First-principles data

AlBN2 (space group P3m1), +1.5% biaxial strain in the (0001) plane | GGA-PBE | average volume per atom: 8.6 Å³ per atom
ZnSiSb2 (space group P4/mmm, No. 123) | vdW-DF | average volume per atom: 25.2 Å³ per atom
1T-HfS2 (space group P-3m1, No. 164), biaxially strained by -1.5% in the (0001) plane | PBE+D3(BJ) | average volume per atom: 21.0 Å³ per atom
ordered Hf0.75Ti0.25N (space group I4/mmm, No. 139), biaxially strained by -1.2% in the (001) plane | GGA-PBE | average volume per atom: 11.0 Å³ per atom
Cu4ScY3 (space group Im-3m, No. 229) | r²SCAN | average volume per atom: 19.8 Å³ per atom
ordered Mg0.6Zn0.4S (space group I4/mmm, No. 139) | DFT-LDA | average volume per atom: 16.5 Å³ per atom
ordered Mg0.75Zn0.25O (space group C2/m, No. 12), biaxially strained by +0.5% in the (001) plane | GGA-PBE | average volume per atom: 9.8 Å³ per atom
V2ScN2Br (space group P-6m2, No. 187) | PET-MAD-S 1.6 (machine-learned potential) | average volume per atom: 12.9 Å³ per atom